formula  case  functional  remark  OH-radical binding energy (bound if >0), q = -1 before and after binding [eV]
Ge dangling bond (backed by two Si and one Ge) with added OH near the interface of SiO2 on relaxed Si0.5Ge0.5(001)  in the Si$_{0.5}$Ge$_{0.5}$, 0.5 Å away from interface 2  HSE06  one site in one model; the site was built around H, so may be tight; a lower structure may be missing; the passivant doesn't stay bonded at the defect; the defect moves or rebonds away from this site; its rebonding leaves an atom further out short of a bond; its depth differs with its charge; not checked against measurements  2.31